Simulation summary

tetragonal molybdenum disilicide (I4/mmm), unsupported (001) film with a thickness of 1.17 nm, made, 9-atomic-layer slab, both surfaces Si-terminated, unrelaxed spacing of 1.29 Å to the subsurface Mo layer, ordered F adlayer (9.7 atoms/nm²) on the top surface, T = 300 K, transport along [110] by RPBE on rescaled r2SCAN geometries (remark: not checked against measurements) → Sharvin conductance per unit width with E_F shifted by -0.2 eV 5.69 G₀/nm, Sharvin conductance per unit width with E_F shifted by -0.1 eV 5.22 G₀/nm, Sharvin conductance per unit width with E_F shifted by +0.1 eV 5.97 G₀/nm, Sharvin conductance per unit width with E_F shifted by +0.2 eV 6.12 G₀/nm